When the first intermediate along the aqueous pathway in which H₂O₂, its O-O bond kept, cleaves the Si-O bond of SiF₃-OSiH₃ (SiO₂ cluster) (3 further explicit waters, etchant at 1 mol/L, associative path; at this point: adduct) is calculated with ωB97M-V/SMD//B3LYP-D4, the WBI(Si–O_leaving) is 0.71, the charge of the central Si in Knizia's intrinsic atomic orbital scheme is 2.03 e and the IAO-derived partial atomic charge on the O being displaced is -1.02 e.